Q: What does rev-vdW-DF2 give for the (110) surface plane of tetragonal Ti$_2$Pt$_2$GaSb (I$\bar{4}$2d) (10.7 Å thick film)?
A: The work function φ is 4.42 eV.

Q: What does MACE-MPA-0 (machine-learned potential) give for orthorhombic LaNpAu$_4$Ge$_4$ (Cmmm)?
A: The heat of formation is -0.35 eV/atom.

Task: estimate the SOGGA result for the (110) surface plane of tetragonal Sr$_4$ZnIn (P4/mmm) (5.6 Å thick film).
Answer: D(E) averaged from about 0.2 eV below to about 0.2 eV above E$_F$ 0.988 states/eV per atom

Task: estimate the SCAN+rVV10 result for the (110) surface plane of cubic KNa$_2$P (Fm$\bar{3}$m) (5.1 Å thick film).
Answer: EA 2.00 eV

Task: estimate the r²SCAN+SOC result for tetragonal Pd$_5$Ag (P4/mmm).
Answer: D(E) averaged from about 0.4 eV below to about 0.4 eV above E$_F$ 1.306 states/eV per atom

Q: What does rev-vdW-DF2 give for a sheet of CuP2BiSe6 (R-3) (1 layer) (remark: doubtful)?
A: The EA is 4.77 eV.

Q: What does DFT-PBEsol give for the (11-20) surface of CaLaRh4In2 (P-6m2) (9.1 Å film)?
A: The calculated energy gap is 0.00 eV.

Task: estimate the PET-MAD-S 1.6 (machine-learned potential) result for a Ti substitutional on Ta (Ti$_\text{Ta}$) in theta-TaN (P$\bar{6}$m2) (1 of 18 replaced).
Answer: substitutional energy -1.64 eV

Q: What does DFT-PBEsol give for the (010) surface plane of orthorhombic MgInBr$_3$ (Pnma) (3.9 Å thick film)?
A: The EA is 2.68 eV.

Q: What does DFT-HSE06 give for the (100) surface plane of orthorhombic Al$_2$PAs (Pmn2$_1$) (3.9 Å thick film)?
A: The calculated energy gap is 2.88 eV.

Task: estimate the DFT-r2SCAN result for the (110) surface plane of cubic IrCo$_2$Ga (F$\bar{4}$3m) (8.2 Å thick film).
Answer: magnetic moment per atom 1.04 μ_B/atom

Task: estimate the TM result for the neutral Au vacancy (V$_\text{Au}$) in tetragonal Ca$_4$AuZn (P4/mmm) (24-atom cell, μ$_i$ = μ$_i$(pure element)) (remark: doubtful: it includes the strain energy of another functional's geometry).
Answer: ΔE$_f$ 1.59 eV

Task: estimate the DFT (LDA) result for the (100) surface plane of tetragonal BeTl$_2$SiTe$_4$ (I$\bar{4}$2m) (4.2 Å thick film) (remark: doubtful: it includes the strain energy of another functional's geometry).
Answer: surface energy per unit area 0.38 J m-2

Q: What does DFT-HSE06 give for a film with its surfaces parallel to the (110) planes of Y$_8$RuCu$_2$ (≈10-Å-thick layer with the outermost Y substituted by Lu, indices in the ordered crystal's lattice basis)?
A: The magnetic moment per atom is 0.16 μ_B/atom.

Task: estimate the DFT-PBEsol result for orthorhombic NbO$_2$ (Cmcm).
Answer: D(E) averaged from about 0.4 eV below to about 0.4 eV above E$_F$ 0.423 states/eV per atom

Task: estimate the BEEF-vdW result for monoclinic In$_2$SnBi$_2$ (C2/m) (remark: doubtful).
Answer: D(E) averaged from about 0.4 eV below to about 0.4 eV above E$_F$ 0.403 states/eV per atom